{"formula": "amorphous InGaZnO4 (cooled at 270 K/ps)", "case": "In atom (neighbours O at 2.10, 2.13, 2.19, 2.26 and 2.55 Å; H at 1.78 Å; nearest metal Ga at 3.01 Å; 1.78 Å from the defect) at an O vacancy holding two H (charge 0; as two H on metals; the missing O was bonded to 2 In and 1 Ga; nearest metals Ga at 1.8 Å, In at 2.3 Å, Zn at 2.8 Å, In at 2.9 Å and Zn at 3.5 Å)", "xc": "r²SCAN", "remark": "not checked against measurements; a learned potential made the glass; includes a lasting rearrangement of the glass; with the core hole its sign may differ", "In 1s BE shift (initial state only) vs. mean In BE of the defect-free film [eV]": 0.16, "In 1s binding energy shift in the initial-state approximation, relative to the same atom without the defect [eV]": 0.02}